Computed values

## Ta3VO8 in Immm, #71, under 20 GPa pressure
DFT-PBEsol results
mean atomic volume: 10.6 Å^3/atom

## La2PbS4 in I-42d, #122
PET-OMAD-S (machine-learned potential) results
mean atomic volume: 23.6 Å^3/atom